Calculated properties

formula  space group  system  functional  remark  result  expt.
Ta3NbW4  Cmmm  -  OFR2  -  density of electronic states g(E) within roughly 0.2 eV on either side of the Fermi level 0.784 states/eV per atom  -
rutile hafnium dioxide  No. 136  +2% equibiaxial strain in (001), other strain components zero  TM  -  strain-induced change in total energy 13.53 meV per atom; average in-plane stress (tensile positive) 8.712 GPa  -
Zr2TiS2Se4  No. 156  -  HSE06+D3(BJ)  -  calculated band gap 0.4 eV  -
Co2PtNiAlSi  No. 24  -0.5% biaxial strain parallel to (100)  PBEsol  without LO-TO splitting  top zone-centre optical mode 440 cm⁻¹  -
CuScS2  No. 122  +3.38% shear, axes [001] and [110]  PBEsol  -  ε(0) 12  -
Al2O3 (aluminium oxide)  No. 194  -  MACE-MPA-0 (machine-learned potential)  -  lowest optical phonon frequency at Γ (imaginary shown as negative) 152.3 cm⁻¹  -
Ca3WO6 (tricalcium tungstate)  No. 12  -  LDA  doubtful: it includes the strain energy of another functional's geometry  ΔH_f -3.2 eV/atom  Ca3WO6 (P21/c): formation enthalpy -2933 kJ/mol (298 K)
Cs2MoO2S2  No. 15  -  r2SCAN  -  minimum distance from Cs to its nearest neighbors 3.068 Å; longest Cs bond length in the first coordination shell 3.128 Å  -
Ba2GaTaO6  Fm-3m  -  DD-r²SCANH  -  calculated min. direct gap 6.379 eV  -
MgFe2O3  C2/m  -  HSE06  not the ground state; doubtful  calculated band gap 2.7 eV  -
Li2SnGeSe2S2  No. 42  -  r²SCAN+SOC  -  calculated band gap 1.6 eV  -
Pb4SnSTe4  R-3m  +2% biaxial strain in the (10-10) plane  r²SCAN+rVV10  -  volume 33 Å³ per atom  -
NaGaIn2Br6  No. 148  -  r²SCAN+SOC  -  calculated min. direct gap 2.135 eV  -
K4ZnSb2  R-3m  -1% biaxial strain in the (10-10) plane  PBEsol  without LO-TO splitting  top zone-centre optical mode 286 cm⁻¹  -
InAl3P3Sb  No. 156  -  LAK  -  volume 25 Å³ per atom  -
Rb2NaCaF6  No. 225  -  HSE06  -  lowest optical phonon frequency at Γ (imaginary shown as negative) -37.84 cm⁻¹  -